Formula & Space group & Method & Calculated energy band gap [eV] & experiment \\
\hline
orthorhombic Rb$_2$PtP$_2$ & Cmcm & HSE06 & 1.44 & - \\
orthorhombic Ag$_2$PbGeS$_4$ & Ama2 & HSE06 & 2.52 & band gap 1.68 eV (orthorhombic) \\